According to r2SCAN+rVV10, ZrTeS2 in P21/m has a m*_DOS,h of 1.4 mₑ, a 300 K effective density of valence-band states NV of 4e+19 cm^-3 and a VB1–VB2 splitting of 0.28 eV. At the r2SCAN+rVV10 level, Tl2AgCuS2 in Ibam shows a m*_DOS,h of 2.3 mₑ, a 300 K effective density of valence-band states NV of 8.7e+19 cm^-3 and a VB1–VB2 splitting of 0.55 eV. According to r2SCAN+rVV10, GdS2Br2 in P-1 has a m*_DOS,h of 21 mₑ, a 300 K effective density of valence-band states NV of 2.4e+21 cm^-3 and a ΔE to next VB (same spin) of 0.40 eV. According to r2SCAN+rVV10, Sb2S6O21 in P-1 has a m*_DOS,h of 3.9 mₑ, a 300 K effective density of valence-band states NV of 1.9e+20 cm^-3 and a VB1–VB2 splitting of 0.01 eV.